Calculated properties

When Cu₃NbTe₂S₂ (Cmm2) is calculated with r²SCAN, the theoretical density is 5.33 g/cc, the decomposition energy (negative if stable) is 15 meV/atom and the cohesive energy (E_coh) is 4.11 eV atom⁻¹.
When Hf24N23 (P31m) is calculated with r²SCAN, the theoretical density is 13.73 g/cc, the decomposition energy (negative if stable) is 32 meV/atom, the cohesive energy (E_coh) is 7.45 eV atom⁻¹ and the density of states at the Fermi energy is 0.27 per eV per atom.
We ran r²SCAN on Zn3AlPS3 (R3m) and found that its theoretical density is 3.67 g/cc and its cohesive energy (E_coh) is 3.43 eV atom⁻¹.
We ran r²SCAN on Li₃Ge (P6₃/mcm) and found that its theoretical density is 2.31 g/cc, its decomposition energy (negative if stable) is 166 meV/atom, its cohesive energy (E_coh) is 2.37 eV atom⁻¹ and its density of states at the Fermi energy is 0.18 per eV per atom.
When ZnAu₂O₄ (I4₁/amd) is calculated with r²SCAN, the theoretical density is 8.77 g/cc, the decomposition energy (negative if stable) is 91 meV/atom and the cohesive energy (E_coh) is 3.33 eV atom⁻¹.
When Ba₄Si₄C₃ (P2₁) is calculated with r²SCAN, the theoretical density is 4.03 g/cc, the decomposition energy (negative if stable) is 157 meV/atom and the cohesive energy (E_coh) is 4.76 eV atom⁻¹.
We ran r2SCAN+U on LaBiFe2O6 (R3) and found that its theoretical density is 7.50 g/cc.
When Zr₂Fe₃Al (R3̄m) is calculated with revTPSS, the theoretical density is 7.18 g/cc and the density of states at the Fermi energy is 0.68 per eV per atom.
We ran r2SCAN+rVV10 on CuSiTe2 (C2/m) and found that its theoretical density is 5.45 g/cc, its decomposition energy (negative if stable) is 91 meV/atom, its cohesive energy (E_coh) is 3.50 eV atom⁻¹ and its density of states at the Fermi energy is 0.16 per eV per atom.
When Cd₂ZnSe₃ (Imm2) is calculated with r2SCAN+rVV10, the theoretical density is 5.56 g/cc, the decomposition energy (negative if stable) is 8 meV/atom and the cohesive energy (E_coh) is 2.83 eV atom⁻¹.
When Y2Cu3Zn14 (R-3m) is calculated with r²SCAN, the theoretical density is 7.48 g/cc, the decomposition energy (negative if stable) is -11 meV/atom, the cohesive energy (E_coh) is 2.43 eV atom⁻¹ and the density of states at the Fermi energy is 0.34 per eV per atom.
We ran r²SCAN on NaCa₂Lu₂AsS₄ (C2/m) and found that its theoretical density is 4.85 g/cc, its decomposition energy (negative if stable) is 56 meV/atom and its cohesive energy (E_coh) is 4.97 eV atom⁻¹.
When WO₂ (R3m) is calculated with r2SCAN+rVV10, the theoretical density is 10.59 g/cc, the decomposition energy (negative if stable) is 55 meV/atom and the cohesive energy (E_coh) is 6.79 eV atom⁻¹. As measured, WO2 (P21/c) has a cohesive energy of 6.71 eV per atom (heats of formation). As measured, WO2 (monoclinic, P21/c) has a density of 10.8 g/cm³ (298 K).
When Mn₃Al₆C₂ (C2) is calculated with r²SCAN, the theoretical density is 3.93 g/cc, the cohesive energy (E_coh) is 4.36 eV atom⁻¹ and the density of states at the Fermi energy is 0.28 per eV per atom.
We ran r²SCAN on LiVO₃ (R3c) and found that its theoretical density is 3.73 g/cc, its decomposition energy (negative if stable) is 26 meV/atom and its cohesive energy (E_coh) is 5.46 eV atom⁻¹. As measured, LiVO3 (C2/c) has a density of 3.005 g/cm³ (single crystal, Archimedes).
When Ca₂H₂Te (I4/mmm) is calculated with r²SCAN, the theoretical density is 3.68 g/cc, the decomposition energy (negative if stable) is 20 meV/atom and the cohesive energy (E_coh) is 3.38 eV atom⁻¹.
We ran r²SCAN on Gd₉Ti₆NbO₂₈ (R3̄m) and found that its theoretical density is 6.81 g/cc, its decomposition energy (negative if stable) is 33 meV/atom and its cohesive energy (E_coh) is 6.97 eV atom⁻¹.
We ran PBEsol on Mg₅Si₃ (I4/mcm) and found that its theoretical density is 2.23 g/cc, its decomposition energy (negative if stable) is 67 meV/atom and its density of states at the Fermi energy is 0.39 per eV per atom.
When HgScTe (P4/nmm) is calculated with r²SCAN, the theoretical density is 8.34 g/cc, the decomposition energy (negative if stable) is 143 meV/atom, the cohesive energy (E_coh) is 3.05 eV atom⁻¹ and the density of states at the Fermi energy is 0.82 per eV per atom.
When Cu₃ScGa₂O₆ (C2/m) is calculated with r2SCAN+U, the theoretical density is 5.66 g/cc and the decomposition energy (negative if stable) is 28 meV/atom.
We ran r²SCAN on ScHf₂VMo₂C₆ (R3̄m) and found that its theoretical density is 9.03 g/cc, its decomposition energy (negative if stable) is 46 meV/atom, its cohesive energy (E_coh) is 7.14 eV atom⁻¹ and its density of states at the Fermi energy is 0.35 per eV per atom.
We ran PBEsol on Y₅Bi₄S (R3̄m) and found that its theoretical density is 7.74 g/cc, its decomposition energy (negative if stable) is 46 meV/atom and its density of states at the Fermi energy is 0.27 per eV per atom.
We ran r2SCAN+U on Cs₃Cu₅O₄ (C2/m) and found that its theoretical density is 4.34 g/cc.
We ran r2SCAN+rVV10 on MgZnGe2As4 (P2221) and found that its theoretical density is 4.75 g/cc, its decomposition energy (negative if stable) is 19 meV/atom and its cohesive energy (E_coh) is 3.25 eV atom⁻¹.
When SiO(O₂) (C2/c) is calculated with r²SCAN, the theoretical density is 1.95 g/cc, the decomposition energy (negative if stable) is 433 meV/atom and the cohesive energy (E_coh) is 5.14 eV atom⁻¹.
When Rb₃Ca₂VW₂O₁₂ (C2/c) is calculated with r²SCAN, the theoretical density is 4.18 g/cc, the decomposition energy (negative if stable) is 29 meV/atom and the cohesive energy (E_coh) is 5.71 eV atom⁻¹.
We ran r²SCAN on NbV₂O₃ (P4/mmm) and found that its theoretical density is 6.10 g/cc, its decomposition energy (negative if stable) is 71 meV/atom, its cohesive energy (E_coh) is 6.23 eV atom⁻¹ and its density of states at the Fermi energy is 0.60 per eV per atom.
We ran r²SCAN on Au₂In₃Sn (P4̄m2) and found that its theoretical density is 9.83 g/cc, its decomposition energy (negative if stable) is 2 meV/atom, its cohesive energy (E_coh) is 3.12 eV atom⁻¹ and its density of states at the Fermi energy is 0.34 per eV per atom.
We ran r²SCAN on MgHfN2 (R-3m) and found that its theoretical density is 8.55 g/cc, its decomposition energy (negative if stable) is 13 meV/atom and its cohesive energy (E_coh) is 6.08 eV atom⁻¹.
When Na₇LuSeS (R3̄m) is calculated with r²SCAN, the theoretical density is 2.24 g/cc, the decomposition energy (negative if stable) is 21 meV/atom, the cohesive energy (E_coh) is 2.52 eV atom⁻¹ and the density of states at the Fermi energy is 0.33 per eV per atom.
We ran r2SCAN+rVV10 on NaGaAs₄ (Pnma) and found that its theoretical density is 4.68 g/cc, its decomposition energy (negative if stable) is 9 meV/atom and its cohesive energy (E_coh) is 3.06 eV atom⁻¹.
We ran PBEsol on K₂LiAsO₄ (P2₁/c) and found that its theoretical density is 2.97 g/cc.